According to HSE06 hybrid DFT, monoclinic AlBiS2 in P2/c has a DOS within ~0.2 eV of E_F of 0.093 states/eV per atom.

According to r2SCAN meta-GGA, trigonal Pb3Nb2TiO9 in P-3m1 has a formation energy from the elements of -2.30 eV/atom.